DFT results

adsorbed CCCO on Ru(10-15) was studied in rev-vdW-DF2, where its shortest adsorbate-to-substrate C–Ru bond distance equals 2.00 Å, its longest C-C bond length in the adsorbate equals 1.42 Å and its intra-adsorbate C–O bond length equals 1.20 Å.